DFT results

r²SCAN+U predicts that Ni4MgO8 (R-3m) has an elastic stiffness C11 of 323 GPa, an elastic stiffness C12 of 93.5 GPa, an elastic stiffness C13 of 50.8 GPa, an elastic stiffness C33 of 136 GPa, an elastic stiffness C44 of 46.8 GPa and an elastic stiffness C14 of -4.4 GPa.